HSE gives a sheet of VSSe a calculated band gap of 0.97 eV.
SevenNet-l3i5 (machine-learned potential) gives La2ZnTiO6 (Fm-3m) a bulk modulus of 170 GPa.
GGA-PBE predicts that monoclinic Al1 As3 Ga2 (Cm) (-0.5% strain applied along the [100] axis) has a longest distance from As to its first shell of neighbours of 2.501 Å and a mean transverse strain of 0.117 %.
GGA-PBE predicts that Cu2NiAl (F-43m) has a lowest optical phonon at the zone centre (negative if imaginary) of 164.0 cm⁻¹.
GGA-PBEsol gives hexagonal N2 S2 Si1 V2 (P-6m2) ((0001)-plane biaxial strain: -2.4%) (remark: without LO-TO splitting) a top optical phonon of 1021 cm⁻¹.
DFT-LDA predicts that a freestanding sheet of ordered W0.5Mo0.5STe (under an in-plane biaxial strain of +3%) has a calculated smallest direct gap of 0.950 eV.
GGA-PBEsol gives orthorhombic ordered HfTa0.5Nb0.5C2 (Imm2) (remark: doubtful: it includes the strain energy of another functional's geometry) an energy of formation of -0.84 eV per atom.
PET-OMat-S (machine-learned potential) gives cubic Li2 Nb1 O6 V1 (Fm-3m) a lowest optical phonon at the zone centre (negative if imaginary) of -274.5 cm⁻¹.